First-principles data

ZnO (P63mc) with Si on 6.25% of the Zn sites (2.6×10²¹ cm⁻³) (periodic array of neutral dopants, at the undoped r2SCAN lattice, no spin-orbit coupling) was studied in LAK on r2SCAN geometries (remark: not checked against measurements), where its shift on doping of the lowest level into which the valence band edge splits equals -0.694 eV, its spectral weight of the lowest level into which the valence band edge splits equals 8 %, its shift on doping of the second-lowest level into which the valence band edge splits equals -0.039 eV and its spectral weight of the second-lowest level into which the valence band edge splits equals 67 %.

In2O3 (Ia-3) with Y on 6.25% of the In sites (1.9×10²¹ cm⁻³) (periodic array of neutral dopants, site beside 6 O, at the undoped r2SCAN lattice, site symmetry 2, no spin-orbit coupling) was studied in HSE06 on r2SCAN geometries (remark: not checked against measurements; another form is close in energy, and other methods may prefer it), where its shift on doping of the lowest level into which the valence band edge splits equals -0.111 eV, its spectral weight of the lowest level into which the valence band edge splits equals 14 %, its shift on doping of the second-lowest level into which the valence band edge splits equals -0.013 eV and its spectral weight of the second-lowest level into which the valence band edge splits equals 78 %.

4H-SiC (space group P6₃mc) in which Te replaces 2.78% of the C atoms (1.3×10²¹ cm⁻³) (periodic array of neutral dopants, site beside 4 Si (hexagonal), at the undoped r2SCAN lattice, site symmetry m, no spin-orbit coupling) was studied in DFT-r2SCAN (remark: not checked against measurements; another form is close in energy, and other methods may prefer it; the valence band edge is ill-defined), where its shift on doping of the lowest level into which the valence band edge splits equals -0.388 eV, its spectral weight of the lowest level into which the valence band edge splits equals 14 %, its shift on doping of the second-lowest level into which the valence band edge splits equals -0.305 eV, its spectral weight of the second-lowest level into which the valence band edge splits equals 26 %, its shift on doping of the third-lowest level into which the valence band edge splits equals 0.196 eV and its spectral weight of the third-lowest level into which the valence band edge splits equals 34 %.

4H-SiC (space group P6₃mc) in which Sn replaces 2.78% of the C atoms (1.3×10²¹ cm⁻³) (periodically repeated neutral dopants, h site coordinated by 4 Si, r2SCAN lattice constants of the pristine host, site symmetry 3m, no SOC) was studied in LAK on r2SCAN geometries (remark: not checked against measurements; another form is close in energy, and other methods may prefer it; the valence band edge is ill-defined), where its shift on doping of the lowest level into which the valence band edge splits equals -0.213 eV, its spectral weight of the lowest level into which the valence band edge splits equals 76 %, its shift on doping of the second-lowest level into which the valence band edge splits equals 1.423 eV and its spectral weight of the second-lowest level into which the valence band edge splits equals 17 %.

Ge-doped GaN (P63mc, 1.39% of N sites substituted, 6.1×10²⁰ cm⁻³) (periodic dopants in charge state q = 0, undoped lattice parameters from r2SCAN, w/o SOC) was studied in TASK on r2SCAN geometries (remark: not checked against measurements), where its shift on doping of the lowest level into which the valence band edge splits (majority spin) equals -0.069 eV, its spectral weight of the lowest level into which the valence band edge splits (majority spin) equals 77 %, its shift on doping of the second-lowest level into which the valence band edge splits (majority spin) equals 0.805 eV and its spectral weight of the second-lowest level into which the valence band edge splits (majority spin) equals 14 %.

Within HSE06 on r2SCAN geometries, the Ia-3 phase of In₂O₃ in which lanthanum substitutes for 6.25% of the indium atoms (1.9×10²¹ dopants per cm³) (neutral dopant in a periodic supercell, site coordinated by 6 O, undoped r2SCAN lattice parameters, site symmetry 2, without SOC) (remark: not checked against measurements; another form is close in energy, and other methods may prefer it) is found to have a shift on doping of the lowest level into which the valence band edge splits of -0.158 eV, a spectral weight of the lowest level into which the valence band edge splits of 13 %, a shift on doping of the second-lowest level into which the valence band edge splits of -0.090 eV, a spectral weight of the second-lowest level into which the valence band edge splits of 19 %, a shift on doping of the third-lowest level into which the valence band edge splits of -0.010 eV and a spectral weight of the third-lowest level into which the valence band edge splits of 60 %.

In2O3 (Ia-3) with Tl on 6.25% of the In sites (1.9×10²¹ cm⁻³) (periodic array of neutral dopants, site beside 6 O, at the undoped r2SCAN lattice, site symmetry 2, no spin-orbit coupling) was studied in DFT-r2SCAN (remark: not checked against measurements; another form is close in energy, and other methods may prefer it), where its shift on doping of the lowest level into which the valence band edge splits equals -0.003 eV, its spectral weight of the lowest level into which the valence band edge splits equals 74 %, its shift on doping of the second-lowest level into which the valence band edge splits equals 0.089 eV and its spectral weight of the second-lowest level into which the valence band edge splits equals 22 %.

F-43m SiGe with [Tl_Si] = 1.5×10²¹ cm⁻³ (6.25% of Si sites) (ordered alloy supercell, periodic charge-neutral doping, pristine r2SCAN lattice constants, SOC not included) was studied in LAK on r2SCAN geometries (remark: not checked against measurements), where its shift on doping of the lowest level into which the valence band edge splits equals -0.843 eV, its spectral weight of the lowest level into which the valence band edge splits equals 18 %, its shift on doping of the second-lowest level into which the valence band edge splits equals 0.375 eV and its spectral weight of the second-lowest level into which the valence band edge splits equals 78 %.

Within TASK on r2SCAN geometries, Al-doped 3C-SiC (F-43m, 4.5×10²⁰ cm⁻³, 0.926% of C sites substituted) (periodic dopants in charge state q = 0, undoped lattice parameters from r2SCAN, w/o SOC) (remark: not checked against measurements) is found to have a shift on doping of the lowest level into which the valence band edge splits (majority spin) of -0.075 eV, a spectral weight of the lowest level into which the valence band edge splits (majority spin) of 87 %, a shift on doping of the second-lowest level into which the valence band edge splits (majority spin) of 1.004 eV and a spectral weight of the second-lowest level into which the valence band edge splits (majority spin) of 9 %.

Within DFT-r2SCAN, heavily niobium-doped ZnO (P63mc, 6.25% of the zinc replaced, 2.6×10²¹ dopant atoms/cm³) (periodic dopants in charge state q = 0, undoped lattice parameters from r2SCAN, w/o SOC) (remark: not checked against measurements) is found to have a shift on doping of the lowest level into which the valence band edge splits (majority spin) of -0.557 eV, a spectral weight of the lowest level into which the valence band edge splits (majority spin) of 7 %, a shift on doping of the second-lowest level into which the valence band edge splits (majority spin) of -0.016 eV and a spectral weight of the second-lowest level into which the valence band edge splits (majority spin) of 72 %.

3C-SiC (space group F-43m) doped with 3.0×10²¹ cm⁻³ Bi occupying 6.25% of the C sites (periodic dopants in charge state q = 0, undoped lattice parameters from r2SCAN, w/o SOC) was studied in LAK on r2SCAN geometries (remark: not checked against measurements; the valence band edge is ill-defined), where its shift on doping of the lowest level into which the valence band edge splits equals -0.721 eV, its spectral weight of the lowest level into which the valence band edge splits equals 49 %, its shift on doping of the second-lowest level into which the valence band edge splits equals 0.921 eV and its spectral weight of the second-lowest level into which the valence band edge splits equals 44 %.

Within TASK on r2SCAN geometries, Bi-doped 3C-SiC (F-43m, 4.5×10²⁰ cm⁻³, 0.926% of C sites substituted) (periodic dopants in charge state q = 0, undoped lattice parameters from r2SCAN, w/o SOC) (remark: not checked against measurements; the valence band edge is ill-defined) is found to have a shift on doping of the lowest level into which the valence band edge splits of -0.120 eV, a spectral weight of the lowest level into which the valence band edge splits of 65 %, a shift on doping of the second-lowest level into which the valence band edge splits of 0.320 eV and a spectral weight of the second-lowest level into which the valence band edge splits of 31 %.

InP (F-43m) at a substitutional Ge doping level of 6.1×10²⁰ cm⁻³ (P-site dopant fraction x = 3.12%) (regular array of uncharged dopant atoms, r2SCAN+rVV10-optimized cell of the undoped host, spin-orbit effects omitted) was studied in LAK on r2SCAN geometries (remark: not checked against measurements), where its shift on doping of the lowest level into which the valence band edge splits equals -0.418 eV, its spectral weight of the lowest level into which the valence band edge splits equals 19 %, its shift on doping of the second-lowest level into which the valence band edge splits equals 0.201 eV and its spectral weight of the second-lowest level into which the valence band edge splits equals 80 %.

Within HSE06 on r2SCAN geometries, 3C-SiC (space group F-43m) doped with 3.0×10²¹ cm⁻³ B occupying 6.25% of the C sites (periodic dopants in charge state q = 0, undoped lattice parameters from r2SCAN, w/o SOC) (remark: not checked against measurements) is found to have a shift on doping of the lowest level into which the valence band edge splits of -0.636 eV, a spectral weight of the lowest level into which the valence band edge splits of 26 %, a shift on doping of the second-lowest level into which the valence band edge splits of 0.589 eV and a spectral weight of the second-lowest level into which the valence band edge splits of 73 %.

InGaZnO4 (R3m) with W on 25% of the Zn sites (3.1×10²¹ cm⁻³) (crystal with Ga and Zn in separate layers, periodic array of neutral dopants, at the undoped r2SCAN lattice, site symmetry m, no spin-orbit coupling) was studied in TASK on r2SCAN geometries (remark: not checked against measurements; another form is close in energy, and other methods may prefer it; its carriers are neither clearly free nor bound; the valence band edge is ill-defined), where its shift on doping of the lowest level into which the valence band edge splits (majority spin) equals -1.050 eV, its spectral weight of the lowest level into which the valence band edge splits (majority spin) equals 9 %, its shift on doping of the second-lowest level into which the valence band edge splits (majority spin) equals -0.501 eV, its spectral weight of the second-lowest level into which the valence band edge splits (majority spin) equals 15 %, its shift on doping of the third-lowest level into which the valence band edge splits (majority spin) equals -0.453 eV and its spectral weight of the third-lowest level into which the valence band edge splits (majority spin) equals 20 %.

4H-SiC (space group P6₃mc) in which Sb replaces 6.25% of the C atoms (3.0×10²¹ cm⁻³) (periodically repeated neutral dopants, h site coordinated by 4 Si, r2SCAN lattice constants of the pristine host, site symmetry 3m, no SOC) was studied in HSE06 on r2SCAN geometries (remark: not checked against measurements; another form is close in energy, and other methods may prefer it; the valence band edge is ill-defined), where its shift on doping of the lowest level into which the valence band edge splits (majority spin) equals -0.415 eV, its spectral weight of the lowest level into which the valence band edge splits (majority spin) equals 66 %, its shift on doping of the second-lowest level into which the valence band edge splits (majority spin) equals 1.916 eV and its spectral weight of the second-lowest level into which the valence band edge splits (majority spin) equals 24 %.

Within LAK on r2SCAN+rVV10 geometries, MoSe₂ (2H polytype, P63/mmc) containing 5.0×10²⁰ N atoms per cm³ on 1.56% of its Se lattice sites (bulk layered structure, periodically repeated neutral impurities, r2SCAN+rVV10 lattice of the pure host, spin-orbit coupling not included) (remark: not checked against measurements; its carriers are neither clearly free nor bound; the valence band edge is ill-defined) is found to have a shift on doping of the lowest level into which the valence band edge splits (minority spin) of -0.355 eV, a spectral weight of the lowest level into which the valence band edge splits (minority spin) of 32 %, a shift on doping of the second-lowest level into which the valence band edge splits (minority spin) of 0.257 eV and a spectral weight of the second-lowest level into which the valence band edge splits (minority spin) of 65 %.

Sc-substituted InGaZnO₄ (R3m, 25% of the Zn sublattice, 3.1×10²¹ cm⁻³) (layered Ga/Zn ordering, periodically repeated neutral impurities, r2SCAN lattice of the pure host crystal, spin-orbit coupling not included) was studied in TASK on r2SCAN geometries (remark: not checked against measurements; the valence band edge is ill-defined), where its shift on doping of the lowest level into which the valence band edge splits equals -1.006 eV, its spectral weight of the lowest level into which the valence band edge splits equals 17 %, its shift on doping of the second-lowest level into which the valence band edge splits equals -0.499 eV, its spectral weight of the second-lowest level into which the valence band edge splits equals 48 %, its shift on doping of the third-lowest level into which the valence band edge splits equals 6.368 eV and its spectral weight of the third-lowest level into which the valence band edge splits equals 10 %.

3C-SiC (F-43m) with B on 3.7% of the C sites (1.8×10²¹ cm⁻³) (periodic array of neutral dopants, at the undoped r2SCAN lattice, no spin-orbit coupling) was studied in TASK on r2SCAN geometries (remark: not checked against measurements; its carriers are neither clearly free nor bound; the valence band edge is ill-defined), where its shift on doping of the lowest level into which the valence band edge splits (minority spin) equals -0.299 eV, its spectral weight of the lowest level into which the valence band edge splits (minority spin) equals 46 %, its shift on doping of the second-lowest level into which the valence band edge splits (minority spin) equals 0.574 eV and its spectral weight of the second-lowest level into which the valence band edge splits (minority spin) equals 53 %.

Within LAK on r2SCAN geometries, the Ia-3 phase of In₂O₃ in which aluminum substitutes for 6.25% of the indium atoms (1.9×10²¹ dopants per cm³) (neutral dopant in a periodic supercell, site coordinated by 6 O, undoped r2SCAN lattice parameters, site symmetry -3, without SOC) (remark: not checked against measurements; another form is close in energy, and other methods may prefer it) is found to have a shift on doping of the lowest level into which the valence band edge splits of -0.254 eV, a spectral weight of the lowest level into which the valence band edge splits of 7 %, a shift on doping of the second-lowest level into which the valence band edge splits of -0.046 eV, a spectral weight of the second-lowest level into which the valence band edge splits of 10 %, a shift on doping of the third-lowest level into which the valence band edge splits of 0.084 eV and a spectral weight of the third-lowest level into which the valence band edge splits of 71 %.

Ge-doped GaN (P63mc, 2.08% of N sites substituted, 9.2×10²⁰ cm⁻³) (periodic dopants in charge state q = 0, undoped lattice parameters from r2SCAN, w/o SOC) was studied in DFT-r2SCAN (remark: not checked against measurements; the valence band edge is ill-defined), where its shift on doping of the lowest level into which the valence band edge splits (majority spin) equals -0.142 eV, its spectral weight of the lowest level into which the valence band edge splits (majority spin) equals 71 %, its shift on doping of the second-lowest level into which the valence band edge splits (majority spin) equals 0.729 eV and its spectral weight of the second-lowest level into which the valence band edge splits (majority spin) equals 23 %.

InP (F-43m) at a substitutional Bi doping level of 6.1×10²⁰ cm⁻³ (P-site dopant fraction x = 3.12%) (regular array of uncharged dopant atoms, r2SCAN+rVV10-optimized cell of the undoped host, spin-orbit effects omitted) was studied in DFT-r2SCAN (remark: not checked against measurements), where its shift on doping of the lowest level into which the valence band edge splits equals -0.574 eV, its spectral weight of the lowest level into which the valence band edge splits equals 10 %, its shift on doping of the second-lowest level into which the valence band edge splits equals 0.114 eV and its spectral weight of the second-lowest level into which the valence band edge splits equals 88 %.

B-doped 4H-SiC (P6₃mc, 0.781% of Si sites substituted, 3.8×10²⁰ cm⁻³) (periodically repeated neutral dopants, h site coordinated by 4 C, r2SCAN lattice constants of the pristine host, site symmetry 3m, no SOC) was studied in DFT-r2SCAN (remark: not checked against measurements; another form is close in energy, and other methods may prefer it), where its shift on doping of the lowest level into which the valence band edge splits equals -0.151 eV, its spectral weight of the lowest level into which the valence band edge splits equals 15 %, its shift on doping of the second-lowest level into which the valence band edge splits equals 0.080 eV and its spectral weight of the second-lowest level into which the valence band edge splits equals 83 %.

Within HSE06 on r2SCAN geometries, 4H-SiC (space group P6₃mc) in which Sb replaces 2.08% of the C atoms (1.0×10²¹ cm⁻³) (periodically repeated neutral dopants, h site coordinated by 4 Si, r2SCAN lattice constants of the pristine host, site symmetry 3m, no SOC) (remark: not checked against measurements; another form is close in energy, and other methods may prefer it) is found to have a shift on doping of the lowest level into which the valence band edge splits of -0.360 eV, a spectral weight of the lowest level into which the valence band edge splits of 31 %, a shift on doping of the second-lowest level into which the valence band edge splits of 0.251 eV and a spectral weight of the second-lowest level into which the valence band edge splits of 63 %.